Calculated properties

According to DD-PBE0 on HSE06 geometries, interstitial Nb in diamond cubic Si (charge 0, spin 1/2, about C3v symmetry, nucleus: Si with 4 Si at 2.33 to 2.35 Å, 4.53 Å from the atom with the most spin, mean of 3 alike) (remark: sensitive to the k-mesh) has a net spin within the atom's Voronoi cell of 0.005 electrons.
At the DD-r2SCAN level, F on O's site in InGaZnO4 (space group P2/m) (with its cations ordered, in its lowest form at each charge) (remark: not checked against measurements) shows a charge-state +1 relaxation volume, Fermi level pinned to the valence band edge of 3.7 Å^3, an Ω_rel for q = +1 with EF at the conduction-band minimum of 7.4 Å^3, a ∂E^f/∂ε_biax, (001) plane, tensile ε > 0, q = +1, EF = VBM of 38 meV/% and a strain derivative of the defect formation energy under uniaxial tension along [100], charge state +1, Fermi level at the VBM of 3 meV/%.
At the r²SCAN level, the complex formed by a N-for-O substitution and interstitial H in wurtzite ZnO (space group No. 186) (charge 0, Cs symmetry, atom: the defect's H, with 1 N as neighbours) shows a largest principal self-force constant with all other atoms frozen of 37.7 eV/Å², an on-site force constant along the intermediate principal axis (all other atoms fixed) of 2.28 eV/Å², a minimum principal value of the onsite force-constant tensor Φii (all other atoms clamped) of 2.04 eV/Å² and a ΔZPE (H − D, harmonic approximation) of 83 meV.
According to r2SCAN+rVV10 on rescaled rev-vdW-DF2 geometries, Cl substituting for one Ni atom at a depth of 1.4 Å in Al-terminated NiAl(100) (remark: the same calculation in rev-vdW-DF2 missed its lab check on pure metals; metastable, as the impurity lies over 1 eV lower away from the site) has an impurity segregation energy, E(this site) − E(same site type 4.3 Å deep) of -0.22 eV.
According to r2SCAN+rVV10, the etch step CH3F(g) → CH3 (on 1 O) + F (on 2 Hf) (CH3F breaking its C-F bond) on bare monoclinic HfO2(001) (1.06 nm² cell) (remark: the surface is metastable, as it has a lower form) has a net Bader charge on the reacting Hf atom at the saddle point of 2.71 e, a net Bader charge on the reacting O atom at the saddle point of -1.25 e, a net Bader charge on the reacting C atom at the saddle point of 0.14 e and a net Bader charge on the reacting F atom at the saddle point of -0.72 e.
According to LAK on r2SCAN geometries, a Ga atom (bonded to 4 O; 3.77 Å from the defect) at interstitial H (charge -1; as H on metal; nearest metals Zn at 1.7 Å, Zn at 1.7 Å, In at 2.5 Å, Ga at 3.0 Å and Zn at 3.2 Å) in amorphous phase of In-Ga-Zn-O with 2:1:1 cation stoichiometry (remark: such values missed their lab check; a learned potential made the glass; usually not the lowest form at this charge) has a ⁷¹Ga QCC (C_Q) of 22.6 MHz.
At the r2SCAN-D4//ωB97X-D3(BJ) level, the reaction ScCl3(C2H4)(g) + e⁻ → ScCl3⁺(g) + C2H4(g) + 2e⁻ (remark: not checked against measurements) shows a thermodynamic threshold energy at 0 K of 11.49 eV.
According to rev-vdW-DF2//r2SCAN+rVV10, the reaction Hf(NMe2)4 → C8H23HfN4* + H* (by C-H scission, on the surface's metal atoms; Hf(NMe2)4 = tetrakis(dimethylamido)hafnium) at a full inhibitor layer of bis(dimethylamino)dimethylsilane (bound by SiMe2(NMe2)2 → SiC4H12N* + C2H6N*; 1.1 per nm²), less one molecule per cell, on pristine (100) surface of TiN (cell footprint 1.78 nm²) (remark: not checked against measurements) has a transition-state energy referenced to the reactants at infinite separation of -0.11 eV, an activation energy from the adsorbed state of 2.44 eV and a shift of the transition-state energy by the inhibitor, inhibited less uninhibited surface, each at its best site of 1.39 eV.